We ran r2SCAN, of the electrons alone, at long wavelengths on rhombohedral SrBi₂Te₄ [R-3m] and found that its optical birefringence is 0.695 and its optical index n is 3.699. We ran r2SCAN, of the electrons alone on TlBiTe2 [R-3m] and found that its optical birefringence is 0.279 and its optical index n is 4.804. We ran r2SCAN, of the electrons alone, at long wavelengths on chalcopyrite LiAlTe₂ and found that its optical birefringence is 0.054 and its optical index n is 2.367. We ran HSE06, of the electrons alone, at long wavelengths on cubic Li₂TlSb [Fm-3m] and found that its optical birefringence is 0.000 and its optical index n is 6.440. We ran r2SCAN, of the electrons alone, at long wavelengths on orthorhombic Te₂SeO₇ [Pmn2₁] and found that its optical birefringence is 0.023 and its optical index n is 1.993. Experimentally, LiGeBO4 (I-4) has a refractive index of 1.6914 (at 589 nm, greatest principal value). We ran r2SCAN, of the electrons alone, at long wavelengths on hexagonal LiGeBO₄ [P6₃] and found that its optical birefringence is 0.026 and its optical index n is 1.531. As measured, PbS (Fm-3m) has a refractive index of 3.9 (at 589 nm). When PbS [Pnma] is calculated with r2SCAN, of the electrons alone, at long wavelengths, the optical birefringence is 0.405 and the optical index n is 3.399. We ran r2SCAN, of the electrons alone, at long wavelengths on tetragonal Bi₂OS₂ [P4/nmm] and found that its optical birefringence is 1.096 and its optical index n is 3.682. When orthorhombic LaBiO₂Te [Cmcm] is calculated with r2SCAN, of the electrons alone, at long wavelengths, the optical birefringence is 0.213 and the optical index n is 2.873. When orthorhombic PbLuCuS₃ [Cmcm] is calculated with r2SCAN, of the electrons alone, at long wavelengths, the optical birefringence is 0.141 and the optical index n is 3.000. We ran r2SCAN, of the electrons alone, at long wavelengths on triclinic Al(SCN)S [P-1] and found that its optical birefringence is 0.510 and its optical index n is 2.065. We ran r2SCAN, of the electrons alone on hexagonal CsPbBr₃ [P6₃/mmc] and found that its optical birefringence is 0.106 and its optical index n is 1.888. We ran r2SCAN, of the electrons alone on monoclinic Hg₂PO₃F [Cm] and found that its optical birefringence is 0.618 and its optical index n is 1.933. Experiment gives RbBe2(BO3)F2 (R32) a size of the birefringence of 0.073 (at 694.3 nm). We ran r2SCAN, of the electrons alone, at long wavelengths on rhombohedral RbBe₂(BO₃)F₂ [R32] and found that its optical birefringence is 0.072 and its optical index n is 1.482. When rhombohedral RbPb₂IO₆ [R3] is calculated with r2SCAN, of the electrons alone, at long wavelengths, the optical birefringence is 0.039 and the optical index n is 2.230. When orthorhombic Li₂PO₂N [Cmc2₁] is calculated with r2SCAN, of the electrons alone, at long wavelengths, the optical birefringence is 0.119 and the optical index n is 1.692. We ran r2SCAN, of the electrons alone, at long wavelengths on KScTe2 [R-3m] and found that its optical birefringence is 0.605 and its optical index n is 2.667. We ran HSE06, of the electrons alone, at long wavelengths on NaIn(CO3)2 [R-3] and found that its optical birefringence is 0.227 and its optical index n is 1.625. When tetragonal Rb₂PbF₄ [I4/mmm] is calculated with r2SCAN, of the electrons alone, at long wavelengths, the optical birefringence is 0.041 and the optical index n is 1.550. When monoclinic Sn₂GeBr₆ [C2/m] is calculated with r2SCAN, of the electrons alone, the optical birefringence is 0.270 and the optical index n is 2.467. We ran r2SCAN, of the electrons alone, at long wavelengths on cubic LiTl₂YCl₆ [Fm-3m] and found that its optical birefringence is 0.000 and its optical index n is 1.870. When monoclinic Bi₄HgSe₇ [C2/m] is calculated with r2SCAN, of the electrons alone, at long wavelengths, the optical birefringence is 0.596 and the optical index n is 3.891. When LiNbO3 (R3c) is measured, the size of the birefringence is 0.0919 (single crystal, at 600 nm) and the refractive index is 2.286 (single crystal, n0). We ran HSE06, of the electrons alone, at long wavelengths on orthorhombic LiNbO₃ [Pnma] and found that its optical birefringence is 0.061 and its optical index n is 2.284. We ran r2SCAN, of the electrons alone on cubic RbSbTe₂ [Fd-3m] and found that its optical birefringence is 0.000 and its optical index n is 3.437.